Task: estimate the GGA-PBEsol result for LiC2S2 (C2/m, monoclinic) (remark: doubtful).
Answer: static εr 9.8

Task: estimate the GGA-PBEsol result for YBaF5 (P4/mmm, tetragonal) ((001) plane strained biaxially by -1.5%).
Answer: calculated min. direct gap 6.559 eV